First-principles data

monoclinic SnZrCs2Te4 (P2/c, #13) by derived from perturbation theory for the dielectric response (r2SCAN) => largest principal Born effective charge of Zr 7.05 e, greatest of the three principal refractive indices 3.60